DFT results

Task: estimate the DFT (PBEsol) result for the (11-20) surface of rhombohedral aluminum carbide (t_film = 8.3 Å).
Answer: ionization potential 4.83 eV

Task: estimate the DFT (PBE) result for the (110) surface of anatase (titanium dioxide) (t_film = 6.7 Å).
Answer: ionization potential 6.49 eV
Experiment gives TiO2 (anatase, I41/amd) an ionisation energy of 7.3 eV (valence band maximum relative to vacuum).